When Cd4Mg2S2Se3Te [C2, monoclinic] is calculated with GGA-PBEsol, the energy relative to the composition-weighted average of MgCd2SSe2 and MgCd2STe2 in their Immm forms is 6.096 meV per atom.